r2SCAN molecular dynamics run on bare W(100) surface, one impact of a neutral 8 eV He atom, projectile launched perpendicular to the surface, aimed to miss top-layer tungsten by 1.63 Å and tungsten 1.5 Å deep by 1.06 Å, 0 K substrate, depths taken from the highest host atom, negative above it (remark: one trajectory, not a mean) finished: distance from the projectile to its nearest atom (at 23.4 fs) = 1.43 Å, distance from the projectile to its nearest atom (at 26.6 fs) = 1.53 Å, distance from the projectile to its nearest atom (at 39.5 fs) = 1.75 Å, distance from the projectile to its nearest atom (at 48.3 fs) = 2.36 Å, distance from the projectile to its nearest atom (at 52 fs) = 2.79 Å, distance from the projectile to its nearest atom (at 59.2 fs) = 3.66 Å